Simulation summary

the reactant complex of the gas-phase reaction HfCpCl3 + Si(OCH3)(OSiH3)3 → Hf(CH3O)CpCl2 + SiCl(OSiH3)3 (singlet; second reactant: a molecular model of a methoxy group; surface modeled: silica) was studied in PBE0-D3(BJ)//ωB97X-D3(BJ) (remark: not checked against measurements), where its enthalpy at 298 K relative to the separated reactants equals -57.8 kJ/mol.
the reactant complex (RC) for MoO2Br2 + HOSiH2OSiH2OH → MoO2(OSiH2OSiH2OH)Br + HBr in the gas phase (singlet; path: proton relay through the neighboring OH; second reactant: a molecular model of a pair of neighbouring silanols; surface modeled: silica) was studied in ωB97M-V//ωB97X-D3(BJ) (remark: not checked against measurements), where its enthalpy at 298 K relative to the separated reactants equals -73.2 kJ/mol.
the reactant adduct in the vapor-phase ligand-exchange step GaF3 + Zn(C2H5)2 → Ga(C2H5)F2 + Zn(C2H5)F (singlet spin state) was studied in PW6B95-D3(BJ)//ωB97X-D3(BJ) (remark: not checked against measurements), where its enthalpy at 298 K relative to the separated reactants equals -50.8 kJ/mol.
Within PBE0-D3(BJ)//ωB97X-D3(BJ), the product complex for the gas-phase ligand-exchange reaction SiF4 + Al(CH3)2Cl → SiClF3 + Al(CH3)2F (singlet spin state) (remark: not checked against measurements) is found to have an enthalpy at 298 K relative to the separated reactants of 6.8 kJ/mol.
Within r2SCAN-D4//ωB97X-D3(BJ), the reactant complex of the gas-phase abstraction Rh(acac)(cod) + OH → Rh(CH3C(O)CHC(CH2)O)(cod) + H2O (doublet; acac: acetylacetonate, cod: 1,5-cyclooctadiene) (remark: not checked against measurements) is found to have an enthalpy at 298 K relative to the separated reactants of -151.2 kJ/mol.
a ligand-exchange intermediate for MoOCl4(g) + BH3(g) → MoH(O)Cl3(g) + BH2Cl(g) (in the singlet state, with the new bonds and those yet to be cleaved) was studied in PW6B95-D3(BJ)//ωB97X-D3(BJ) (remark: not checked against measurements), where its enthalpy at 298 K relative to the separated reactants equals -75.9 kJ/mol.
Within r2SCAN-D4//ωB97X-D3(BJ), the reactant complex of the gas-phase ligand exchange Ru(EtCp)2 + AlCl3 → Ru(EtCp)Cl + Al(EtCp)Cl2 (singlet spin state) (remark: not checked against measurements) is found to have an enthalpy at 298 K relative to the separated reactants of -74.3 kJ/mol.
a reaction intermediate along the gas-phase insertion pathway from HfF4 and SiH2 to Hf(SiH2F)F3 (in the singlet state, with the new bonds and those yet to be cleaved) was studied in PBE0-D3(BJ)//ωB97X-D3(BJ) (remark: not checked against measurements), where its enthalpy at 298 K relative to the separated reactants equals -117.4 kJ/mol.
Within ωB97M-V//ωB97X-D3(BJ), the product complex (PC) for the silylation HfF4(g) + SiH4(g) → Hf(SiH3)F3(g) + HF(g) (singlet spin state) (remark: not checked against measurements) is found to have an enthalpy at 298 K relative to the separated reactants of 181.5 kJ/mol.
the product complex of the gas-phase protolysis Ru(EtCp)2 + HI → Ru(EtCp)I + EtCpH (singlet; EtCpH: 1-ethylcyclopentadiene) was studied in PBE0-D3(BJ)//ωB97X-D3(BJ) (remark: not checked against measurements), where its enthalpy at 298 K relative to the separated reactants equals -4.7 kJ/mol.
Within PBE0-D3(BJ)//ωB97X-D3(BJ), the reactant complex of the gas-phase reaction Zr(N(CH3)2)4 + SiH(NH2)3 → ZrH(N(CH3)2)3 + Si(NH2)3(N(CH3)2) (singlet; second reactant: a molecular model of a hydride on nitride; surface modeled: silicon nitride) (remark: not checked against measurements) is found to have an enthalpy at 298 K relative to the separated reactants of -51.4 kJ/mol.
an intermediate of the gas-phase ligand exchange RhCl(PF3)2 + AlH3 → RhH(PF3)2 + AlH2Cl (singlet, with both the old and the new bonds) was studied in PBE0-D3(BJ)//ωB97X-D3(BJ) (remark: not checked against measurements), where its enthalpy at 298 K relative to the separated reactants equals -242.9 kJ/mol.
the post-reactive complex for MoO2Br2 + Si(OSiH3)3 → MoO2Br + SiBr(OSiH3)3 (gas phase) (doublet; second reactant: a molecular model of an E′ centre, which is a threefold Si with an unpaired electron; surface modeled: silica) was studied in ωB97M-V//ωB97X-D3(BJ) (remark: not checked against measurements), where its enthalpy at 298 K relative to the separated reactants equals -211.4 kJ/mol.
the reactant complex (RC) for MoOF4 + HOSiH2OSiH2OH → MoO(OSiH2OSiH2OH)F3 + HF in the gas phase (singlet; path: proton relay through the neighboring OH; second reactant: a molecular model of a pair of neighbouring silanols; surface modeled: silica) was studied in r2SCAN-D4//ωB97X-D3(BJ) (remark: not checked against measurements), where its enthalpy at 298 K relative to the separated reactants equals -75.7 kJ/mol.
Within PBE0-D3(BJ)//ωB97X-D3(BJ), the prereaction complex for gas-phase formation of Cu(CH3O) and HI from CuI and CH3OH by protonolysis (singlet spin state) (remark: not checked against measurements) is found to have an enthalpy at 298 K relative to the separated reactants of -103.6 kJ/mol.
Within PW6B95-D3(BJ)//ωB97X-D3(BJ), the reactant complex of the gas-phase protolysis Cu(acac)2 + CH3OH → Cu(CH3O)(acac) + Hacac (doublet; Hacac: acetylacetone (enol), acac: acetylacetonate) (remark: not checked against measurements) is found to have an enthalpy at 298 K relative to the separated reactants of -27.0 kJ/mol.